First-principles data

PET-OMat-S (machine-learned potential) gives Co$_2$Fe$_3$O$_5$ in R$\bar{3}$m (remark: doubtful: it relaxed to a cell whose proportions differ from the given one's by over 8%) a lowest zone-center optical phonon frequency (negative if imaginary) of -111.9 1/cm.
PBEsol predicts that YScGaN3 in P3m1 (-1.2% biaxial strain in the (0001) plane) has a lowest zone-center optical phonon frequency (negative if imaginary) of 99.20 1/cm, a one-third of the trace of the high-frequency dielectric tensor of 9.870 and a mean long-wavelength refractive index of 3.142.
GFN1-xTB (tight binding) gives CuAgCl$_2$ in P3m1 (+2.4% biaxial strain in the (0001) plane) a lowest zone-center optical phonon frequency (negative if imaginary) of 39.97 1/cm.
revPBE+D3 gives wurtzite indium nitride a lowest zone-center optical phonon frequency (negative if imaginary) of 78.58 1/cm.
optB88-vdW predicts that CdCu in Pm$\bar{3}$m (+1.5% biaxial strain in the (001) plane, other dimensions held) has a lowest zone-center optical phonon frequency (negative if imaginary) of 135.4 1/cm.
r2SCAN gives Y4As2S3 in P-6m2 a lowest zone-center optical phonon frequency (negative if imaginary) of -74.81 1/cm.
PET-OMat-S (machine-learned potential) predicts that ordered RuGe$_{0.25}$Si$_{0.75}$ in R3 has a lowest zone-center optical phonon frequency (negative if imaginary) of 135.0 1/cm.
SevenNet-0 (machine-learned potential) predicts that Ni2AgInBi in P3m1 has a lowest zone-center optical phonon frequency (negative if imaginary) of 54.65 1/cm.